Simulation summary

r2SCAN+rVV10 predicts that the band of the symmetric C-H stretch of CH3 bonded to Al (2 modes per cell) at the reacting site after the step Hf-O-H* + AlMe3 → Hf-O-AlMe2* + CH4 (earlier: HfCl4 binds at O-H and loses Cl as HCl, then H2O replaces the grafted group's Cl with OH, releasing HCl (three times)) on (101)-oriented alpha-cristobalite SiO2 with 4.9 Q3 Si-OH surface sites per nm² (1.6 nm² cell) (remark: the product may have lower forms) has a mean bond distance of the stretching bonds of 1.097 Å and a Cartesian force constant of the bonded pair projected onto the bond axis of 29.5 eV/Å².